tetragonal CoGeMg [P4/nmm]; r²SCAN; average second-order on-site IFC of Mg atoms 77 N/m; average second-order on-site IFC of Co atoms 170 N/m; average second-order on-site IFC of Ge atoms 162 N/m